Calculated properties

Compound	Case	Method	Remark	Energy of segregation from the centre of the film (negative if favourable) [eV per Sr]
substrate-free Hf0.5Zr0.5O2 film with a thickness of 6 cation layers, cut parallel to the (111) plane of the polar Pca21 crystal	polar axis c, Hf and Zr in alternate planes, with 1 × (OH⁻ added on the positive face and H⁺ added on the negative face), doped with 1 Sr for Hf and 1 O vacancy per 45 Å² cell, dopants in the outermost cation layer at the polarization's negative face	LDA on r²SCAN+rVV10 geometries	the same calculation in r2SCAN+rVV10 missed its lab check; includes a lasting rearrangement of the host; the doped film is only metastable with the dopants in the middle; includes a rearrangement of a face with the dopants in the middle	-2.259
vacuum-separated ZrO2 (101) slab containing 6 cation planes and constructed from the tetragonal structure (space group P42/nmc)	indexed on a 3.6 × 3.6 × 5.2 Å cell, with 2 H2O taken up on each face, doped with 1 Sr for Zr and 1 O vacancy per 45 Å² cell, dopants in the outermost cation layer	LDA on r²SCAN+rVV10 geometries	the same calculation in r2SCAN+rVV10 missed its lab check; includes a rearrangement of a face with the dopants in the middle	-1.939